Simulation summary

Sc2S (R-3m), (10-11) surface | r2SCAN+rVV10 | surface energy: 1.26 J/m2
trigonal CoNiAs2 (P-3m1) | DFT-r2SCAN | volume: 13.8 Å³/atom